DFT results

| Crystal | Symmetry | System | Theory | Remark | Substitutional energy [eV] |
|---|---|---|---|---|---|
| Sb<sub>2</sub>STe<sub>2</sub> | No. 156 | S-site P (PS) (site 2 of 3), substituted fraction x = 1/9 | PBE+D3(BJ) | - | 1.0 |
| Mo2SSe3 | P-6m2 | Sb substituting for Mo (site 1 of 3), 1 in 12 | r²SCAN+rVV10 | doubtful: it includes the strain energy of another functional's geometry | 4.7 |
| GaSb (gallium antimonide) | No. 156 | Ga-site Zn (ZnGa), substituted fraction x = 1/18 | PET-OMAD-S (machine-learned potential) | - | 0.4 |
| MnBi<sub>2</sub>Se<sub>2</sub>Te<sub>2</sub> | No. 1 | Se-site I (ISe) (next to 3 Bi), substituted fraction x = 1/8 | DFT (LDA) | doubtful: it includes the strain energy of another functional's geometry | 0.3 |
| Zr<sub>4</sub>H<sub>7</sub>O | No. 215 | Zr-site Nb (NbZr), substituted fraction x = 1/8 | DFT-PBEsol | doubtful: it includes the strain energy of another functional's geometry | 1.5 |
| ordered GaAs<sub>0.875</sub>Sb<sub>0.125</sub> | No. 8 | Ga-site Pb (PbGa) (site 4 of 8), substituted fraction x = 1/24 | DFT-PBEsol | - | 1.4 |
| ordered Ga<sub>1.5</sub>Al<sub>0.5</sub>O<sub>3</sub> | No. 146 | Ga-site Sn (SnGa) (site 1 of 3), substituted fraction x = 1/12 | MACE-MPA-0 (machine-learned potential) | - | 1.4 |
| TaMoS<sub>2</sub>Te<sub>2</sub> | No. 187 | Ta-site vanadium, substituted fraction x = 1/4 | PBE+D3(BJ) | - | 0.1 |
| SrPdCdGa<sub>2</sub> | No. 67 | Cd-site Mg (MgCd), substituted fraction x = 1/6 | PET-OMAD-S (machine-learned potential) | - | 0.0 |
| ordered Cd<sub>0.5</sub>Zn<sub>0.5</sub>SnO<sub>3</sub> | No. 146 | Cd-site Cu (CuCd), substituted fraction x = 1/4 | DFT (LDA) | - | 2.2 |
| YBiO<sub>4</sub> | No. 141 | Y-site Lu (LuY), substituted fraction x = 1/4 | SevenNet-l3i5 (machine-learned potential) | - | -0.1 |
| Pb<sub>3</sub>SnSeTe<sub>3</sub> | No. 123 | Se-site P (PSe), substituted fraction x = 1/4 | DFT-PBEsol | - | 1.5 |
| ilmenite-type lithium metaarsenate | No. 148 | As-site Bi (BiAs), substituted fraction x = 1/8 | DFT-PBEsol | doubtful: it includes the strain energy of another functional's geometry | 2.4 |
| TaGe<sub>2</sub> (tantalum digermanide) | No. 153 | Ge-site As (AsGe), substituted fraction x = 1/18 | DFT (LDA) | doubtful: it includes the strain energy of another functional's geometry | 0.1 |
| SrGaAlTe<sub>4</sub> | No. 23 | Sr-site Cs (CsSr), substituted fraction x = 1/4 | DFT-PBE | - | 2.2 |
| YSc4InN6 | C2/m | Zr substituting for Sc (site 2 of 2), 1 in 12 | DFT-PBEsol | - | 0.0 |